Calculated properties

Calculations on a Zn atom (bonded to 5 O; to 4 O without the defect; 2.64 Å from the defect) at interstitial H (charge -1; as a hydroxyl; nearest metals Zn at 2.4 Å, Ga at 2.4 Å, Zn at 2.4 Å, Zn at 2.6 Å and Ga at 3.2 Å) in amorphous Ga-Zn oxide (Ga:Zn = 1:1) with r²SCAN (remark: such values missed their lab check; a learned potential made the glass; metals trap two of the electrons; includes a lasting rearrangement of the glass; the sign means little, as η is near 1) yield a ⁶⁷Zn quadrupolar coupling constant C_Q of 15.4 MHz and an asymmetry ηQ of the quadrupole coupling tensor of 0.93.
Calculations on a Zn atom (bonded to 4 O at 1.93 to 2.27 Å) in amorphous 2:1:3 indium-gallium-zinc oxide (quenched, defect-free, sample ID 6) with r²SCAN (remark: such values missed their lab check; a learned potential made the glass) yield a ⁶⁷Zn quadrupolar coupling constant C_Q of 26.6 MHz and an asymmetry ηQ of the quadrupole coupling tensor of 0.62.
With r²SCAN, we obtain for a Zn atom (bonded to 4 O at 1.94 to 2.07 Å) (the higher in coupling of 2 such) in amorphous In-Zn oxide (In:Zn = 1:3) (defect-free, quenched sample 5) (remark: such values missed their lab check; a learned potential made the glass) a ⁶⁷Zn quadrupolar coupling constant C_Q of 28.9 MHz and an asymmetry ηQ of the quadrupole coupling tensor of 0.72.
Calculations on a Zn atom (bonded to 4 O; 3.36 Å from the defect) at an O vacancy holding one H (charge -1; as H on metal; the missing O was bonded to 4 Zn; nearest metals Zn at 1.7 Å, Zn at 1.8 Å, Zn at 1.9 Å, Zn at 2.1 Å and Zn at 3.2 Å) in indium zinc oxide (amorphous, 1 In per 5 Zn) with HSE06 on r2SCAN geometries (remark: such values missed their lab check; a learned potential made the glass; it may ionize in a larger cell; metals trap two of the electrons, and in HSE06 such forms are almost never as stable as charge +1) yield a ⁶⁷Zn quadrupolar coupling constant C_Q of 27.4 MHz.